{"compound": "NiNbGe2", "space_group": "P4/nmm", "system": "spins alternating (100) planes", "method": "DFT-PBEsol", "magnetic moment [μ_B/atom]": 0.0}
{"compound": "TaNi2Al2Ge", "space_group": "I4/mmm", "method": "PET-OMat-S (machine-learned potential)", "enthalpy of formation [eV per atom]": -0.4}